First-principles data

When HfO₂:Al,Ge (P21/c monoclinic), Al on 12.5% and Ge on 6.25% of cation sites, compensating vacancies on 3.12% of O sites (stress-free, one quasi-random Hf26Al4Ge2O62 cell) is calculated with HSE06 on r2SCAN+rVV10 geometries (remark: not checked against measurements; the polar phase is strongly distorted), the total energy relative to the ferroelectric orthorhombic phase (Pca21) is -90.6 meV per formula unit.
We ran HISS on interstitial oxygen near the interface between amorphous HfO₂ and the underlying amorphous InGaZn₄O₇ (0.5 Å into the amorphous InGaZn4O7 from interface 1, bonded to 1 Ga + 1 Hf + 1 O at charge 0, bonded to 1 Ga + 1 Hf + 2 Zn at charge -2) (remark: one site in one model; the same calculation in HSE06 missed its lab check) and found that its Hubbard U of the defect level, U_eff, with q = -1 as the middle charge state is -0.69 eV.